DFT results

According to r2SCAN, Pt_{i} migration in NiSi2 in Fm-3m has a QTAIM (Bader) net atomic charge of Pt at the saddle point of -1.66 e, a magnetic moment of Pt at the transition state of 0 μB, a relaxation volume at the saddle point of 20.7 Å3, a minimum Pt-Si distance at the transition state of 2.28 Å and a minimum Pt-Ni distance at the transition state of 2.50 Å.